compound & method & remark & result \\
\hline
MgxZn1−xO (x = 0.375)/MgxZn1−xO (x = 0.25), (0001) orientation, at the in-plane lattice constant of GaN & HSE06 + SOC & - & conduction-band offset (Mg0.25Zn0.75O minus Mg0.375Zn0.625O) -0.186 eV; calculated energy gap of Mg0.375Zn0.625O 3.332 eV; calculated energy gap of Mg0.25Zn0.75O 3.022 eV \\
Fm-3m Ag (111)/P-3m1 Cs2PtC2 (10-10) stack & r2SCAN+rVV10 with HSE06 band edges & this method failed a lab check: a barrier's change between two metals on one substrate & electron injection barrier 1.47 eV; hole injection barrier 0.04 eV \\
interface between CoSi and ZnO (000-1) & r2SCAN meta-GGA & - & energy per unit interface area -1.09 J/m^2 \\
amorphous Zn0.9Y0.1O0.64N0.27/GaN interface & r2SCAN meta-GGA & a learned potential made the glass & dielectric film density 5.205 g/cm³; optical dielectric constant of the insulator 5.051 \\
NbO on 6H-SiC(0001) & r2SCAN meta-GGA & - & energy per unit interface area -0.69 J/m^2 \\
GaAs1−xSbx (x = 0.375)/In0.5625Al0.125Ga0.3125As0.875Sb0.125, (001) orientation, at the in-plane lattice constant of GaAs0.625Sb0.375 & HSE06 + SOC & - & conduction-band offset (In0.5625Al0.125Ga0.3125As0.875Sb0.125 minus GaAs0.625Sb0.375) -0.299 eV; valence-band offset (GaAs0.625Sb0.375 minus In0.5625Al0.125Ga0.3125As0.875Sb0.125) 0.186 eV; calculated energy gap of GaAs0.625Sb0.375 0.766 eV; calculated energy gap of In0.5625Al0.125Ga0.3125As0.875Sb0.125 0.653 eV \\
monolayer ZrS2 on Pd(110) & r2SCAN+rVV10 & - & ideal work of separation (unrelaxed) 1.766 J/m^2; out-of-plane spacing between the 2D layer and the electrode 1.785 angstrom; work function Φ of the contact 4.855 eV; vacuum level change (sheet-covered minus bare surface) 0.545 eV \\
interface between WNi4 and Ga2AsSb (110) & r2SCAN with HSE06 band edges & this method failed its lab check & electron injection barrier 0.17 eV; hole injection barrier 0.24 eV \\